formula & case & method & N···N separation for the bond broken by the reaction [Å] & Mayer bond order of the N-N bond cleaved in the reaction & iridium–nitrogen distance of the shorter bond formed during the reaction [Å] & Mayer bond order (MBO) of the shorter Ir–N bond made in the reaction & Ir–N distance for the longer bond formed in the reaction [Å] & Mayer BO of the longer Ir-N bond created by the reaction \\
\hline
gas-phase IrCl3 + N2H4 → Ir(NH2)2Cl3 oxidative addition transition state & S = 0 pathway, step 2 of 2 & ωB97X-D3(BJ) & 1.42 & 1.10 & 1.95 & 0.82 & 2.66 & 0.08 \\